{"formula": "pristine Cu(100)", "case": "surface Cu atom (bonded to 8 Cu, and to O of the adsorbate; 0.1 Å above the adsorbate-free surface's top heavy atom; one of 2 alike) beside intact adsorbed acetylacetone (enol), coverage 0.99 per nm²", "xc": "r2SCAN ΔSCF on r2SCAN+rVV10 geometries", "remark": "its lab check passed, but had no case like this", "EB(Cu 2p3/2) (EF = 0, calibrated to one experimental line) [eV]": 932.36, "XPS chemical shift of Cu 2p3/2 from the substrate component [eV]": -0.44, "initial-state part of BE(Cu 2p3/2) − BE(substrate Cu 2p3/2) [eV]": -0.58, "relaxation contribution to the Cu 2p3/2 chemical shift with respect to the substrate peak [eV]": 0.14}